{"formula": "beta-Ga2O3 (C2/m) containing 3.2×10²¹ titanium atoms per cubic centimeter in place of 8.33% of its gallium atoms", "case": "dopants: neutral and periodic, site neighbors: 6 O, lattice: undoped r2SCAN, SOC: off", "xc": "r2SCAN meta-GGA", "remark": "not checked against measurements; dopant states pin the Fermi level, so the carrier count is an estimate", "mean energy of the minority-spin Ti d level in the conduction band (above the valence band edge) [eV]": 5.96, "bottom of the minority-spin Ti d level in the conduction band (above the valence band edge) [eV]": 4.91, "top of the minority-spin Ti d level in the conduction band (above the valence band edge) [eV]": 8.22, "occupancy of the minority-spin Ti d level in the conduction band [%]": 0.0, "share on Ti of the minority-spin Ti d level in the conduction band [%]": 65}